mTASK predicts that KHSe in R3m has an electron effective mass of 0.87 m_e.
PET-OMat-S (machine-learned potential) gives TaRuBi in F-43m a volume of 21 Å³/atom.
revPBE0 gives MgLu2GeO6 in R3 ((0001)-plane biaxial strain: -1.2%) a calculated smallest direct gap of 7.154 eV.
LAK gives Ti2InAl in P4/mmm a volume of 18 Å³/atom.
GAM predicts that Fr2AgBiBr5Cl in I4mm has a hole mass (harmonic mean over directions) of 0.456 m_e.
optB88-vdW gives Ag2Zn in I4/mmm (+2.4% biaxial strain parallel to (100), zero out-of-plane strain) (remark: doubtful: the differences between the cells may be largely numerical noise or rounding; without LO-TO splitting) a highest zone-center phonon of 151 cm-1.
DFT-PBEsol gives AuAlS2 in R-3m (remark: without LO-TO splitting) a highest zone-center phonon of 472 cm-1.
HISS predicts that ScNi4Cd in F-43m (cell parameters taken from ScNi4Zn) has a density of states within about 0.2 eV of the Fermi level of 0.359 states/eV per atom.
PET-MAD-S 1.6 (machine-learned potential) predicts that Rb2HgSe in Fm-3m (remark: without LO-TO splitting) has a highest zone-center phonon of 86 cm-1.
DFT-r2SCAN gives TaNi5 in Cmmm a lattice constant a of 3.596 Å, a lattice constant b of 10.61 Å, a lattice constant c of 3.615 Å, a density of 11.43 g/cm³ and a mean distance to the nearest neighbour of 2.493 Å.
DFT-PBEsol gives CsBrF2 in R-3m a calculated band gap of 3.1 eV.
PET-OMat-S (machine-learned potential) predicts that TiV4W in F-43m has a shear modulus (Hill average) of 46.03 GPa, a Young's modulus (Hill average) of 127.3 GPa, an elastic constant C11 of 244.5 GPa, an elastic constant C12 of 148.0 GPa, an elastic constant C44 of 44.62 GPa and a Poisson's ratio (Hill average) of 0.382.
HSE06+D3 gives zirconium(IV) chloride (ZrCl4) in I-42m (at 2 GPa) (remark: without LO-TO splitting) a highest zone-center phonon of 416 cm-1.
DFT-HSE06 gives beta-gallium(III) oxide in C2/m (at 15 GPa) a calculated smallest direct gap of 4.748 eV. As measured, Ga2O3 (β, C2/m) at ambient pressure has a smallest direct gap of 4.9 eV (ARPES).
HSE06+D3(BJ) predicts that TaVCSe2 in P3m1 has an elastic constant C33 of 124.8 GPa, an elastic constant C44 of 47.77 GPa and a Poisson's ratio (Hill average) of 0.184.
DFT (LDA) gives In5AlP4Bi2 in P3m1 a density of states within about 0.4 eV of the Fermi level of 0.164 states/eV per atom.
PBEsol+D3(BJ) predicts that SrLi2SiTe4 in I-42m ((001)-plane biaxial strain: +0.8%) has a calculated band gap of 0.3 eV.
r²SCAN+SOC gives IrAl2 in Immm a density of states within about 0.2 eV of the Fermi level of 0.171 states/eV per atom and a mean Fermi velocity of 8.177 10⁵ m/s.
DFT-HSE06 gives IrAl5 in I4/mcm a density of states within about 0.4 eV of the Fermi level of 0.221 states/eV per atom.
HSE06+D3(BJ) gives TiPt2S2Se4 in C2/m (cell parameters taken from HfPt2S2Se4) a calculated band gap of 0.7 eV.
evGW0@r²SCAN gives orthorhombic antimony triselenide in Pnma ((010)-plane biaxial strain: -1%) a calculated smallest direct gap of 1.390 eV. In the lab, unstrained Sb2Se3 (orthorhombic, Pnma) shows a smallest direct gap of 1.17 eV (298 K).
HISS predicts that Pb2IrRhN2 in Pmmm has a volume of 19 Å³/atom.
DFT-PBEsol gives MgHgBeS3 in Imm2 ((001)-plane biaxial strain: -3%) a volume of 20 Å³/atom.
DFT-HSE06 predicts that MoIr3 in P63/mmc (-0.75% biaxial strain in the (0001) plane) has a density of states within about 0.2 eV of the Fermi level of 0.406 states/eV per atom, an energy relative to the unstrained cell of 4.180 meV/atom and a mean in-plane stress, positive in tension of -6.445 GPa.